Simulation summary

Within HSE06 on r2SCAN geometries, an O atom (bonded to 2 In, 1 Ga and 1 Zn; 3.18 Å from the defect) at interstitial H (charge +1; as a hydroxyl; nearest metals Ga at 2.5 Å, In at 2.7 Å, In at 3.0 Å, Zn at 3.0 Å and Ga at 3.1 Å) in a-In–Ga–Zn–O with cation ratio In:Ga:Zn = 1:2:1 (remark: such values missed their lab check; a learned potential made the glass) is found to have a quadrupole coupling C_Q of ¹⁷O of 2.42 MHz.
A C atom (in C8H11O2Si; bonded to H and 2 C; one of 5 alike) of reacted SiPh(OMe)3 (split into C8H11O2Si (on O) and CH3O (on Si)) on dried amorphous SiO2, with strained, exposed Si and 1.4 free OH per nm² (coverage 0.69 per nm²) was studied in r2SCAN ΔSCF on r2SCAN+rVV10 geometries (remark: not checked against measurements; one small patch, and a learned potential made the glass; the surface is metastable, as it has a lower form; other products may be lower), where its core-level C 1s binding-energy shift (relative to C bonded to H and 2 C in gaseous SiPh(OMe)3, a mean over 5 such atoms) equals -0.61 eV, its initial-state part of the C 1s shift (relative to C bonded to H and 2 C in gaseous SiPh(OMe)3, a mean over 5 such atoms) equals -0.07 eV and its final-state (screening) part of the C 1s shift (relative to C bonded to H and 2 C in gaseous SiPh(OMe)3, a mean over 5 such atoms) equals -0.54 eV.
Within r2SCAN molecular dynamics, the recoil ejection of InF from the surface of fluorinated In2O3(111) (bixbyite) with 3.4 μ-F per nm² (collective outward surface-normal recoil of 12.94 eV on InF with its co-shared ligands, 3 In-O, 2 In-F and 2 F-In substrate bonds, In 1.50 Å below the highest atom, 1.78 nm² cell, 0 K, one trajectory) is found to have a gain in potential energy (at 139.3 fs) of 9.75 eV, a gain in potential energy (at 178.28 fs) of 9.83 eV, a gain in potential energy (at 226.28 fs) of 10.58 eV and a gain in potential energy (at 289.28 fs) of 10.38 eV.
Within r2SCAN+rVV10, initially bare (110)-oriented rutile GeO2 after a surface uptake of 8.4 × 10¹⁴ HF/cm² (lateral cell area of 1.07 nm²) (remark: sensitive to the slab's thickness) is found to have a mean Bader charge (added F bonded to 1 Ge) of -0.74 e and a mean F-Ge bond length (added F bonded to 1 Ge) of 1.796 Å.
the gas-phase CpH elimination InCp + CH3SH → In(CH3S) + HCp was studied in PBE0-D3(BJ)//ωB97X-D3(BJ), where its reaction enthalpy at 298 K equals 46.5 kJ/mol.
Within optB86b-vdW on r2SCAN geometries, vacancy-mediated migration of Bi in Ag (#225) (substituting for Ag, as a complex with a vacant Ag site) (remark: not checked against measurements) is found to have a migration barrier (in all three dimensions) of 0.67 eV, a top of the highest hop in which the guest moves (above the lowest guest-vacancy pair) of 0.43 eV and a solute-vacancy binding energy (positive if they attract) of 0.22 eV.
Ag on Ga's site in beta-Ga2O3 (C2/m) (charge +1, spin 1/2, on the Ga site with 6 O at a mean 2.00 Å, about C1 symmetry) was studied in r2SCAN on HSE06 geometries, where its net spin on all the Ag atoms equals 0.32 electrons, its net spin on all the Ga atoms equals 0.00 electrons and its net spin on all the O atoms equals 0.69 electrons.
An ordered monolayer of the sulfonic acid C12H26O3S (R-SO3H → RSO3* + ½ H2, R = dodecyl) on bare Au(111) (3.92 molecules per nm², 2 per cell) was studied in r2SCAN+rVV10 on rev-vdW-DF2 geometries (remark: this kind of calculation missed its lab check; such changes were mostly too negative; without the herringbone reconstruction), where its change in work function on coating equals -0.01 eV.
S-site-doped 2H-MoS2 (P63/mmc) with an atomic ratio Cl/(S + Cl) of 1% (3.7×10²⁰ cm⁻³) (bulk layered host, neutral dopants in periodic supercell geometry, lattice held at undoped r2SCAN+rVV10 values, site sym. m, w/o SOC) was studied in LAK on r2SCAN+rVV10 geometries (remark: not checked against measurements; another form is close in energy, and other methods may prefer it; one dopant per cell can't show mixed charge states), where its number of free carriers per dopant in the host's bands equals 0.00.
The reaction Si-O + HBr → Si-Br + H-O of one molecule with one Si-O bond in a-MgSiO3 (for one 1.64 Å Si–O bond chosen for a low-energy transition state, attacked Si bonded to 4 O, leaving O bonded to 2 Si and 1 Mg at 124° and 130° to that bond) was studied in transition-state theory on r2SCAN+rVV10 (remark: not checked against measurements; a learned potential made the glass; other bonds change too; may be several orders of magnitude too high; the search is unsure in glasses with a metal; includes the molecule's move from another atom, where it may react more easily; rough, as the saddle's unstable mode wasn't resolved; no tunnelling or back reaction), where its log10 of the rate constant in s⁻¹ (once the molecule is beside the bond, 25 °C) equals -4.5.
Within r²SCAN, an ordered alloy with Mg on 1 of 8 In sites in InP (F-43m) (neutral In7MgP8 cell of symmetry F-43m, in tension along [111], other stresses relaxed) is found to have a shortest In-P distance (among the unstrained crystal's neighbours, at the highest stress) of 2.57 Å, a longest In-P distance (among the unstrained crystal's neighbours, at the highest stress) of 3.00 Å, a shortest Mg-P distance (among the unstrained crystal's neighbours, at the highest stress) of 2.58 Å and a longest Mg-P distance (among the unstrained crystal's neighbours, at the highest stress) of 2.81 Å.
Within GGA-PBEsol, a single Co adatom on Ru(0001) with Zn in a quarter of its top layer (remark: the added element's arrangement is assumed) is found to have a distance to the nearest Ru atom (at its lowest site) of 2.31 Å, a height above the clean surface's outermost atom (at its lowest site) of 1.36 Å, a Bader charge (at its lowest site) of 0.08 e and a magnitude of its Hirshfeld spin moment (at its lowest site) of 1.56 μB.
Rh at the Ge position (Rh_Ge) in Ge4Se3S (#2) (ordered alloy, Wyckoff position 2i with 1 S and 2 Se neighbors at an average distance of 2.53 Å) was studied in r2SCAN+rVV10 (remark: the spin is unsure; a lower state may be missing), where its unpaired electrons (charge 0) equals 1 and its local moment on the Rh atom (charge 0, in its PAW sphere) equals 0.51 μB.
interstitial B hopping along the Σ5 (310)[001] symmetric tilt grain boundary in NiAl with the CsCl structure was studied in r²SCAN (remark: not checked against measurements), where its migration barrier (along [001]) equals 0.95 eV, its migration barrier (along [1-30]) equals 3.05 eV, its migration barrier in the easiest direction minus the bulk's equals 0.70 eV and its migration barrier in the easiest direction minus the bulk's, plus the segregation energy equals -2.91 eV.
Within DD-PBE0 on HSE06 geometries, Hf on Al's site next to Si on Al's site in α-Al2O3 (R-3c) (charge -1, spin 1/2, about C3 symmetry, nucleus: O with 4 Al at 1.83 to 1.99 Å, 4.14 Å from the atom with the most spin, mean of 3 alike) (remark: this charge is never the stable one) is found to have an isotropic ¹⁷O hyperfine coupling a of -5.16 MHz, an axial ¹⁷O hyperfine coupling b (A∥ = a + 2b) of -0.49 MHz, a quadrupole coupling eQVzz/h of ¹⁷O of 2.14 MHz and a net spin on the atom (in its Voronoi cell) of 0.003 electrons.
Within r²SCAN, Pd on Ni's site in Ni2Si (Pnma) (the lowest of the inequivalent sites, rich limits set by the pure elements or spontaneous vacancies, ignoring other compounds) (remark: not checked against measurements) is found to have a solution energy (Ni-rich, Pd from bulk Pd) of 0.20 eV and a solution energy (Si-rich, Pd from bulk Pd) of -0.59 eV.
Within r2SCAN-D4/SMD//B3LYP-D4, OH⁻-induced splitting of Si(GeH3)(OH)2-GeH3 (SiGe model cluster) at its Si–Ge bond under aqueous conditions (no further explicit solvent waters, etchant at 1 M, associative pathway) (remark: this method missed its lab check; with so few waters the separated reactants lie too high, so the etchant seems too reactive) is found to have a Gibbs energy of the reactant complex relative to the separated reactants (25 °C) of -66.3 kJ/mol, a Gibbs energy of the first transition state relative to the separated reactants (Si-O forms and H transfer, 25 °C) of -7.4 kJ/mol, a Gibbs energy of the first intermediate relative to the separated reactants (adduct, 25 °C) of -63.3 kJ/mol, a Gibbs energy of the second intermediate relative to the separated reactants (with the bond broken and a new group on the center, 25 °C) of -100.4 kJ/mol, a Gibbs energy of the third transition state relative to the separated reactants (H transfer, 25 °C) of -93.9 kJ/mol and a Gibbs energy of the product complex relative to the separated reactants (25 °C) of -140.8 kJ/mol.
Within ωB97M-V without VV10//ωB97X-D3(BJ), gaseous Fe(dmbd)(CO)3 (name: tricarbonyl(2,3-dimethylbutadiene)iron) (remark: not checked against measurements) is found to have a mean static electronic polarizability of 20.9 Å³.
F interstitial defect in amorphous InGaZnO4 (per-site values, averaged) was studied in HSE06 (relaxed in HSE06) (remark: a learned potential made the glass; not checked against measurements; a lower hop is often missed; one hop doesn't show how mobile it is), where its lowest single-hop barrier (charge -1, F moves to another place) equals 1.08 eV.
A C atom (bonded to 2 H, C and Ga; one of 3 alike) of intact adsorbed GaEt3 on bare, unpassivated (100) MgO (at a coverage of 0.71/nm²) was studied in PBEsol ΔSCF on r2SCAN+rVV10 geometries (remark: its lab check passed, but had no case like this), where its core-level C 1s binding energy (from the vacuum level of the adsorbate-free surface, calibrated to one measured line) equals 288.11 eV.
Within harmonic transition-state theory on RPBE//rev-vdW-DF2, the reaction Mo((CH3)3CN)2(N(CH3)2)2* → Mo(CH3C(CH2)(CH3)N)((CH3)3CN)(N(CH3)2)2* + H* on Mo(321) precovered with 3.0 N(CH3)2 per nm² (simulation cell of 1.67 nm² in the surface plane) (remark: any barrier to entering the layer is left out; may be too fast, as any rise to the separated fragments isn't counted) is found to have a log10 of the reaction probability per collision from the gas (300 °C, if the layer doesn't block it) of -68.6.
A Si–Bi defect pair (Si_i–Bi_Si) in diamond cubic Si (#227) (charge 0, spin 1/2, about Cs symmetry, nucleus: Si with 4 Si at 2.35 to 2.43 Å, 3.24 Å from the atom with the most spin, mean of 2 alike) was studied in r2SCAN on HSE06 geometries, where its net spin on the atom (in its Voronoi cell) equals 0.028 electrons.
Within a mean-field microkinetic model on rev-vdW-DF2 (worse than guessing on published processes), thermal ALD of MoSi2 on Si-terminated hexagonal MoSi2(10-11) from MoH2Cp2, then SiH4, then H2 (doses: 10 Pa for 2 s then 100 Pa for 10 s then 100 Pa for 10 s, with 5 s purges) (remark: this model missed its lab check; growth from the precursor alone may be false; the model has no sink for the precursor's carbon, so any that stays limits growth; self-limited growth, with solid SiC favoured) is found to have a net Mo growth per cycle (400 °C) of 0.25 atoms/nm² and a net Si growth per cycle (400 °C) of 0.50 atoms/nm².
Within PBEsol ΔSCF on r2SCAN geometries, a C–Ti defect pair (C_i–Ti_Si) in 4H-SiC (4H polytype, charge +2, on the Si site with 4 C at 1.88 to 1.89 Å and the C site with 4 Si at 1.89 Å, atom: Si with 4 C at 1.84 to 1.89 Å, 1.9 Å from the defect) (remark: such values missed their lab check; the frozen core may make Si's shifts 10 to 20% too large) is found to have a core-level Si 2p binding-energy shift (relative to the same site in the perfect crystal) of 1.08 eV and a core-level Si 2p binding-energy shift (relative to the mean over Si's sites in the perfect crystal) of 1.10 eV.